tetragonal Ti2Rh2Ni2GaAl (space group P-4m2) | PBEsol | mean density of states in a window of roughly ±0.4 eV centred on E_F 0.851 states/eV per atom
Ba3Ga2 (space group C2/c) | PBEsol | lowest zone-center optical phonon frequency (negative if imaginary) 42.68 cm^-1
orthorhombic Co3Pt3Ni2 (space group Immm), (100) slab, 3.6 Å film | PBEsol+DMFT | long-time d-shell moment in the paramagnet (maximum over sites) 1.876 μB | largest unscreened (instantaneous) d-shell local moment 1.975 μB
tetragonal AgCu2BiF8 (space group I422), neutral Vac_F center, 24-atom cell | PBEsol+DMFT | long-time d-shell moment in the paramagnet (maximum over sites) 0.969 μB | largest unscreened (instantaneous) d-shell local moment 0.990 μB
orthorhombic YSc2Cu (space group Cmcm), (110) slab, 12.7 Å film | HSE06 | WF 3.36 eV
Sn2NiF6 (space group P-3), (10-10) surface, 5.1 Å film | PBEsol | surface energy γ 0.24 J m-2
monoclinic Fe2Pd8Sb (space group C2/m), (001) slab, 11.8 Å film | PBEsol | surface energy γ 2.05 J m-2
tetragonal MnSn2 (space group I4/mcm), Ru_Mn center, 25% Ru | PBEsol+DMFT | long-time d-shell moment in the paramagnet (maximum over sites) 3.055 μB | largest unscreened (instantaneous) d-shell local moment 3.296 μB
triclinic CuAl7 (space group P1), neutral Vac_Cu center, 32-atom cell | r2SCAN | mean density of states in a window of roughly ±0.4 eV centred on E_F 0.337 states/eV per atom
Na2CrO4 (space group I-42m), neutral Na vacancy, 28-atom cell | r2SCAN | average outward movement of the atoms coordinating the defect site 0.541 Å | greatest distance moved by any host atom 0.824 Å
Hf4TiC5, (100) film, about 7 Å thick ({310} on the underlying cubic axes), with Ge for the outermost C | SOGGA | mean density of states in a window of roughly ±0.2 eV centred on E_F 0.386 states/eV per atom
orthorhombic K2Pd3Te4 (space group Fmmm), (001) slab, 13.5 Å film | PBEsol+SOC | electron affinity (EA) 3.09 eV
monoclinic In2ZrTe3 (space group C2/m) | vdW-DF3-opt2 | mean atomic volume 31.3 A^3/atom
orthorhombic NaNiF3 (space group Cmcm), neutral Vac_F center (site 2 of 2), 30-atom cell | PBEsol (remark: not the ground state; doubtful: the cell isn't fully relaxed) | total spin moment per cell 11 μB | highest spin moment of any atom 1.634 μB
monoclinic RuFeP4 (space group P2/m), (110) slab, 7.3 Å film | N12 (remark: doubtful: it includes the strain energy of another functional's geometry) | surface energy γ 1.63 J m-2
tetragonal UCuBi2 (space group P4/nmm), (100) slab, 4.5 Å film | r2SCAN+SOC (remark: not the ground state; doubtful: it includes the strain energy of another functional's geometry) | surface energy γ 0.44 J m-2
Sn2TiO4 (space group P42/mbc), P substituting for Sn, 1 in 8 | MS1 (remark: doubtful: it includes the strain energy of another functional's geometry) | substitution energy E_sub 0.42 eV
monoclinic Pt5Pd2Zn (space group C2/m), neutral Vac_Zn center, 32-atom cell, from the pure elements | r2SCAN | defect formation enthalpy ΔH_f 2.20 eV
monoclinic Fe2CoNi (space group Cm), neutral Vac_Ni center, 36-atom cell, from the pure elements | PBEsol | defect formation enthalpy ΔH_f 2.06 eV
tetragonal Mg4ZnGa (space group P4/mmm), (110) slab, 9.2 Å film | r2SCAN+rVV10 (remark: doubtful) | mean density of states in a window of roughly ±0.2 eV centred on E_F 0.313 states/eV per atom
tetragonal Al3NP2 (space group P-4m2), Te_P center (site 3 of 3), 1 in 16 | rev-vdW-DF2 (remark: doubtful) | total spin moment per cell 0.127 μB | highest spin moment of any atom 0.002 μB
monoclinic NiZn13 (space group C2/m), (110) slab, 12.0 Å film | HSE06 | computed band gap 0.00 eV
tetragonal Ti2ZnGa (space group P4/mmm), neutral Ga_Zn center, 32-atom cell, from the pure elements | LDA (remark: doubtful: it includes the strain energy of another functional's geometry) | defect formation enthalpy ΔH_f -0.61 eV
Y8RuCu2 (space group C2/m), (100) surface, 8.1 Å film | WC (remark: doubtful: it includes the strain energy of another functional's geometry) | surface energy γ 1.38 J m-2
Heusler Co2MnGa, W_Mn center, 1 in 8 | r2SCAN | mean density of states in a window of roughly ±0.4 eV centred on E_F 0.615 states/eV per atom | electron spin polarization in an energy window around E_F 20.35 % | total spin moment per cell 32.67 μB | highest spin moment of any atom 3.142 μB
orthorhombic Pb3ZnSSe3 (space group Amm2) | LDA (remark: doubtful: the gap is so narrow that the bands may be inverted) | average electron effective mass 0.14 m_e
NiSe (space group R-3m), sheet, 4 layers | LDA | cleavage energy E_cl 0.50 J m-2
Ga2Al6As5Sb3 (space group Cm), neutral As vacancy (site 3 of 5), 48-atom cell, from the pure elements | TM (remark: doubtful: it includes the strain energy of another functional's geometry) | defect formation enthalpy ΔH_f 3.65 eV
tetragonal TlAlPo2 (space group I4/mcm), (100) slab, 8.6 Å film | PBEsol | surface energy γ 0.19 J m-2
Co2Cu5 (space group C2/m), (001) surface, 7.6 Å film | HSE06 | WF 4.28 eV
orthorhombic ScVO4 (space group Cmcm), Sn_V center, 1 in 6 | r2SCAN+rVV10 | substitution energy E_sub 6.61 eV
tetragonal KMnCl3 (space group P4/mbm), (100) slab, 10.3 Å film | HSE06 (remark: not the ground state) | electron affinity (EA) 2.69 eV